Q: What does r²SCAN+U with the gap of G0W0@r²SCAN, with independent particles give for rhombohedral La2NiO6Zn (R-3, No. 148) (gap: G0W0, wavelength: 365, period: 100, width: 30, height: 150)?
A: The film refractive index at 365 nm is 1.95 and the imaginary refractive index k of the film at 365 nm is 1.77.